At the r²SCAN level, ordered Ga0.2Al0.8P [No. 44] shows an Al–P nearest-neighbor distance of 2.37 Å and a Ga–P nearest-neighbor distance of 2.37 Å.
At the r²SCAN level, Al3O3N [No. 166] shows an Al–N nearest-neighbor distance of 1.81 Å and an Al–O nearest-neighbor distance of 1.84 Å.
At the r²SCAN level, SrZnAs2O7 [No. 14] shows an As–O nearest-neighbor distance of 1.66 Å, a Zn–O nearest-neighbor distance of 1.97 Å and a Sr–O nearest-neighbor distance of 2.53 Å.
At the r2SCAN+U level, szomolnokite (FeSO4·H2O) [C2/c] shows a H–O nearest-neighbor distance of 0.98 Å, a S–O nearest-neighbor distance of 1.47 Å and a Fe–O nearest-neighbor distance of 2.06 Å.